{"compound": "3C-SiC", "system": "substitutional Cu on the Si site (Cu_Si), 3C polytype, charge -1, spin 1, about C3v symmetry, nucleus: C with 3 Si at 1.82 Å and 1 Cu at 1.99 Å, 1.99 Å from the atom with the most spin", "method": "r²SCAN on HSE06 geometries", "remark": "in a test radical the isotropic part was over 25% off the all-electron value", "isotropic ¹³C hyperfine coupling a [MHz]": -0.03, "axial ¹³C hyperfine coupling b (A∥ = a + 2b) [MHz]": -0.64}
{"compound": "cubic diamond (C)", "system": "Al-vacancy pair (Al_C–V_C), charge -1, spin 1, about D3d symmetry, nucleus: C with 4 C at 1.52 to 1.55 Å, 1.52 Å from the atom with the most spin, mean of 6 alike", "method": "DD-PBE0 on HSE06 geometries", "isotropic ¹³C hyperfine coupling a [MHz]": -4.15, "axial ¹³C hyperfine coupling b (A∥ = a + 2b) [MHz]": 0.43, "net spin on the atom (in its Voronoi cell) [electrons]": -0.001}